Computed values

Task: estimate the DFT (PBE) result for CuPt-ordered InSb0.5As0.5.
Answer: density 5.36 g/cm³, energy above competing phases 25 meV/atom, cohesive energy 2.73 eV/atom and states at Fermi level 0.031 per eV per atom

Task: estimate the r2SCAN meta-GGA result for CuCo4FeS6 (C222).
Answer: calculated least direct gap 0.58 eV

Q: What does DFT (PBE) give for BaMgIn (Pnma)?
A: The magnetic moment is 0.00 μB per atom.

Q: What does r2SCAN meta-GGA give for SrVHO2 (P4/mmm)?
A: The formation energy is -2.28 eV per atom.